Calculated properties

At the r2SCAN meta-GGA level, the (210) surface of Au2Hg3 in P4132 shows an E_surf of 0.2 J m⁻².
According to r2SCAN meta-GGA, orthorhombic Sr2LaGeN (121) in Pnma has an E_surf of 0.8 J m⁻².
According to r2SCAN meta-GGA, rhombohedral Re3C (0001) in R-3c has an E_surf of 2.7 J m⁻².
At the r2SCAN+rVV10 level, hexagonal BaAu2 (11-22) in P6/mmm shows an E_surf of 0.7 J m⁻².
According to r2SCAN meta-GGA, tetragonal Ta5VRe4 (105) in P4/mmm has an E_surf of 3.2 J m⁻².
At the r2SCAN meta-GGA level, tetragonal Re2OsAl2 (103) in I4/mmm shows an E_surf of 2.9 J m⁻².
At the r2SCAN meta-GGA level, triclinic Lu2Sc2Te3Se2S2 (01-1) in P-1 shows an E_surf of 0.3 J m⁻².
At the r2SCAN meta-GGA level, the (001) surface of Ba3Al6Si2O16 in P1 (remark: may be polar) shows an E_surf of 1.0 J m⁻².
At the r2SCAN meta-GGA level, tetragonal ordered HfSn0.25Ge0.75Te (001) in P-42m shows an E_surf of 0.1 J m⁻².
At the r2SCAN meta-GGA level, triclinic Cs3As4OCl6F7 (010) in P1 shows an E_surf of 0.1 J m⁻².
At the r2SCAN+rVV10 level, monoclinic NaAgIn2Se4 (001) in P2/c shows an E_surf of 0.6 J m⁻².
At the r2SCAN+rVV10 level, triclinic Ga3OBr5 (1-20) in P-1 shows an E_surf of 0.2 J m⁻².